First-principles data

Compound	System	Theory	Remark	²H quadrupole coupling constant C_Q [MHz]	Quadrupolar asymmetry parameter η<sub>Q</sub>
low-density amorphous InGaZnO<sub>4</sub> (5.24 g/cm³)	H atom (of a hydroxyl; nearest O at 0.969 and 2.28 Å; its O has In at 2.22 Å (which has 5 O), In at 2.25 Å (6 O), In at 2.30 Å (5 O)) at interstitial H (charge +1; as a hydroxyl; nearest metals In at 2.6 Å, In at 2.7 Å, In at 2.7 Å, Zn at 2.7 Å and Zn at 3.6 Å)	LAK on r2SCAN geometries	such values missed their lab check, which had only other elements; a learned potential made the glass	0.292	0.04